Rb₄B₄Se₅S₇ (P1, #1) / DFT-r2SCAN / hole effective mass mh* harmonically averaged over directions: 1.322 m₀ / RbBSe₃–RbBS₃ mixing energy (P21/c endmembers as reference): -6.110 meV atom⁻¹
orthorhombic Sb2Se3 (Pnma), sheet, 1 layer / optB88-vdW / hole effective mass mh* harmonically averaged over directions: 0.659 m₀
2H-MoTe₂, sheet, 1L / GLLB-SC / hole effective mass mh* harmonically averaged over directions: 0.666 m₀
Mg2CdC3N6 (C2/m) / DFT-PBEsol / hole effective mass mh* harmonically averaged over directions: 1.022 m₀ / G_VRH: 27.92 GPa / VRH Young's modulus: 76.69 GPa / highest Γ-point phonon frequency of the simulation cell: 2107 1/cm / MgCN₂–CdCN₂ mixing energy (R-3m endmembers as reference): 4.308 meV atom⁻¹ / ν (Hill average): 0.373
NaLiTaNbO₆ (C2, #5) / DFT-PBE / hole effective mass mh* harmonically averaged over directions: 2.005 m₀
TiSiN₂O (Cc, #9) / DFT-PBEsol (remark: doubtful) / hole effective mass mh* harmonically averaged over directions: 2.247 m₀
Y2ScAlO6 (P-6m2) / DFT-PBEsol / hole effective mass mh* harmonically averaged over directions: 1.397 m₀ / G_VRH: 76.83 GPa / VRH Young's modulus: 200.5 GPa / C11: 259.8 GPa / C12: 131.9 GPa
GeSnSi₂O₈ (P2/m, #10) / PBE+D3 / hole effective mass mh* harmonically averaged over directions: 1.451 m₀ / GeSi₃O₈–GeSn₃O₈ mixing energy (P2/m endmembers as reference): 75.75 meV atom⁻¹
silver aluminum chloride (AgAlCl₄) (C2/m, #12), sheet, 2 ML / DFT (LDA) / hole effective mass mh* harmonically averaged over directions: 2.190 m₀
HfZrSnGeO₈ (Pm, #6) / DFT-PBE / hole effective mass mh* harmonically averaged over directions: 1.817 m₀ / HfSn₂GeO₈–HfZr₂GeO₈ mixing energy (P2/m endmembers as reference): -1.066 meV atom⁻¹
scandium aluminum indium nitride (Sc₃AlIn₂N₆) (C2/m, #12) / mBJ (remark: doubtful) / hole effective mass mh* harmonically averaged over directions: 0.668 m₀
BaTeO4 (I41/a) / TPSS (remark: doubtful) / hole effective mass mh* harmonically averaged over directions: 7.369 m₀
MoCrO₅S (Pm, #6) / r²SCAN+rVV10 (remark: doubtful) / hole effective mass mh* harmonically averaged over directions: 2.018 m₀
Ag₃NbTe₃S (R3m, #160) / DFT-PBE / hole effective mass mh* harmonically averaged over directions: 0.473 m₀
cesium strontium lead fluoride (Cs₂SrPbF₆) (Fm-3m, #225) / DFT-PBEsol / hole effective mass mh* harmonically averaged over directions: 1.082 m₀ / G_VRH: 20.01 GPa / VRH Young's modulus: 52.46 GPa / highest Γ-point phonon frequency of the simulation cell: 448.1 1/cm / ν (Hill average): 0.311 / longitudinal sound velocity vl (polycrystalline): 3.756 km s⁻¹
InGaS2 (P63mc) / optB88-vdW / hole effective mass mh* harmonically averaged over directions: 0.337 m₀